Calculated properties

chalcopyrite InAuS₂ / r²SCAN / energy of formation: -0.4 eV per atom